DFT results

formula & space group & system & method & remark & result \\
\hline
the reaction MoO2I2* + H* → MoO2I* + HI* on Mo(321) precovered with 10.8 H per nm² & - & 1.11 nm² cell & r2SCAN+rVV10//rev-vdW-DF2 & the same calculation in rev-vdW-DF2 missed its lab check on clean surfaces' barriers; the layer rearranges into a higher form than its reference, and a lower one may exist; the path's real top is probably higher; only an estimate, as no saddle converged; the clean surface's value is doubtful & energy of the transition state less that on the clean surface, both relative to the gas 2.38 eV \\
otherwise H-covered AlN(0001) & - & reaction OH* + H* → H2O(g) (recombinative desorption) at two neighbouring top atoms (Al-OH and Al-H), H on three top atoms in four, 1.00 nm² cell & r2SCAN+rVV10 & - & O-H distance at the transition state (a bond that the reaction forms) 1.21 Å; Al-H distance at the transition state (a bond that the reaction breaks) 2.34 Å; Al-O distance at the transition state (a bond that the reaction breaks) 1.81 Å; lower bound on the transition state's imaginary frequency 1238 cm-1 \\
α-cristobalite SiO2(101) with 4.9 single silanols per nm² & - & gain peak (mostly the O-H stretch of weakly hydrogen-bonded OH bonded to Si; the lower in wavenumber of 2 such) in the infrared difference spectrum (after less before, reacting groups only, field normal to the surface, 20 cm-1 line width) of the step O-H* + HfCp2Me2 → O-Hf(C5H5)2Me* + CH4, 1.6 nm² cell & r2SCAN+rVV10 & not checked against measurements; the product may have lower forms & infrared intensity gained (per cell, as that of one line of the same height) 170 km/mol \\
oxygen vacancy with incorporated nitrogen near the interface between amorphous Al2O3 and the amorphous InGa3Zn2O8 beneath it & - & z = 0.8 Å into amorphous InGa3Zn2O8, with z = 0 at interface 2 & TASK & one site in one model; a metastable level in HSE06; the glass itself may hold the carrier; the passivant doesn't stay bonded at the defect; includes a wider rearrangement of the stack; an unsure charge correction; the same calculation in HSE06 missed its lab check & transition level above valence band of amorphous InGa3Zn2O8 (+4/+3) 2.12 eV \\
4H-SiC & - & Be atom occupying a C lattice site, 4H polytype, charge +3, spin 1/2, on the quasi-cubic site of C, about C1 symmetry, nucleus: C with 4 Si at 1.85 to 1.89 Å, 1.85 Å from the atom with the most spin & r2SCAN on HSE06 geometries & in a test radical the isotropic part was over 25% off the all-electron value & isotropic ¹³C hyperfine coupling a 23.0 MHz; axial ¹³C hyperfine coupling b (A∥ = a + 2b) 4.21 MHz \\
TiSi2 & No. 63 & interstitial Co diffusion, setting with a shortest and b longest & RPBE on r2SCAN geometries & not checked against measurements & migration barrier (along [100]) 3.49 eV; upper bound on the migration barrier (within the (010) plane) 3.64 eV; upper bound on the migration barrier (in all three dimensions) 3.65 eV; solution energy at the highest saddle (against bulk Co) 3.14 eV \\
beta-Si3N4 & No. 176 & interstitial H atom complexed with a N vacancy defect, 3-fold Si-coordinated N site, mean distance 1.74 Å, total magnetic moment 0 μB for q = 0 and 1 μB for q = -1, metastable configuration for q = 0 & HSE06 hybrid DFT & one charge is never the lowest (negative U); one vibration describes it poorly; such barriers missed their lab check, and real ones can be far lower & Marcus capture barrier (electron capture at charge 0) 0.03 eV; Marcus capture barrier (hole capture at charge -1) 1.04 eV \\
monoclinic HfO2 & - & Lu atom occupying a Hf lattice site, charge +1, spin 1, about C1 symmetry, nucleus: O with 3 Hf at 2.05 to 2.15 Å, 2.66 Å from the atom with the most spin & DD-PBE0 on HSE06 geometries & a lower, rearranged state exists & isotropic ¹⁷O hyperfine coupling a -5.13 MHz; axial ¹⁷O hyperfine coupling b (A∥ = a + 2b) -5.90 MHz; net spin on the atom (in its Voronoi cell) 0.070 electrons \\
the aqueous equilibrium [MoO4]²⁻ + C7H6O3 ⇌ [MoO3(C7H4O3)(H2O)]²⁻ & - & ligand, in any protonation state: salicylate & PBE0-D3(BJ)/SMD//B3LYP-D4 with 12 explicit outer waters & not checked against measurements, and ωB97M-V/SMD's mean absolute error on binding constants is 2.5 log units & log10 of the equilibrium constant at 25 °C -0.5 \\
amorphous-phase InGaZnO4 & - & Zn atom (neighbours O at 1.99, 2.00 and 2.00 Å; nearest metal Zn at 2.70 Å; 1.91 Å from the defect) with the most spin in its sphere at an O vacancy holding one H (charge 0; as H on metal; the missing O was bonded to 1 Ga and 3 Zn; nearest metals Zn at 1.7 Å, Zn at 1.9 Å, Ga at 2.1 Å, Zn at 2.2 Å and In at 3.4 Å) & r2SCAN meta-GGA & a learned potential made the glass; it may ionize in a larger cell; this form is never the stable one in HSE06 & net s spin on the atom (in its PAW sphere) 0.083 electrons; net p spin on the atom (in its PAW sphere) 0.060 electrons; net d spin on the atom (in its PAW sphere) -0.006 electrons \\
argutite (GeO2) & - & Y atom occupying a Ge lattice site, spin magnetic moments of 1 and 0 μB in charge states 0 and -1, respectively & HISS & such barriers missed their lab check, and real ones can be far lower & classical capture barrier from the configuration-coordinate curves (electron capture at charge 0) 1.07 eV \\
zinc blende AlN with Li on 16.7% of the cation sites and P on 16.7% of the cation sites & - & stress-free, one quasi-random Al32Li8P8N48 cell & DFT (PBEsol) & not checked against measurements & energy relative to the wurtzite phase -44.7 meV per formula unit \\
hydroxylated hexagonal La2O3(0001), with 10.0 OH per nm² & - & N atom (in C6H19N3OTa; bonded to 2 C and Ta) of the adsorbed product of the step O-Ta(NMe2)4* + H2O → O-Ta(NMe2)3(OH)* + HNMe2 (earlier: Ta(NMe2)5 binds at O-H and loses NMe2 as HNMe2), coverage 0.83 per nm² & HSE06 ΔSCF on r2SCAN+rVV10 geometries & its lab check passed, but had no case like this; one of several forms of this termination; the surface is metastable, as it has a lower form; the product may have lower forms; a little less sure, as it converged slowly & core-level N 1s binding energy (from the vacuum level of the adsorbate-free surface, calibrated to one measured line) 400.91 eV \\
(0001) face of wurtzite-structure ZnO after hydroxylation, carrying 5.6 OH bridges per nm² & - & surface Zn atom (bonded to 4 O; 1.2 Å below the adsorbate-free surface's top heavy atom; one of 4 alike) beside reacted SiH2Cl2 (split into ClH2Si (on O) and Cl (on Zn)), coverage 0.92 × 10¹⁴ cm⁻² & PBEsol ΔSCF on r2SCAN+rVV10 geometries & its lab check passed, but had no case like this; the slab has an unscreened polarization field; the slab's own field lowers the top's lines by roughly 0.2 eV against the substrate's; other products may be lower & core-level Zn 2p3/2 binding-energy shift (relative to the substrate's own line) 0.26 eV \\
HCOO adsorbed on Ru(0001) precovered with 1.3 dmpd per nm² & - & 1.59 nm² cell, dmpd: 2,4-dimethylpentadienyl & RPBE//rev-vdW-DF2 & the same calculation in rev-vdW-DF2 missed its lab check on clean surfaces & formation energy (against H2O(g), CH4(g) and H2(g)) 1.56 eV \\
SiH3SiH2 adsorbed on Si-terminated tetragonal WSi2(112) precovered with 8.0 Cl per nm² & - & 1.24 nm² cell & r2SCAN+rVV10//rev-vdW-DF2 & the same calculation in rev-vdW-DF2 missed its lab check on clean surfaces; the surface itself rearranges; the layer rearranges into a higher form than its reference, and a lower one may exist; the layer has a lower arrangement that the search missed; may include a further rebuilding of the surface & formation energy (against SiH4(g) and H2(g)) 0.18 eV; change in adsorption energy from the clean surface (positive if weaker) 1.19 eV \\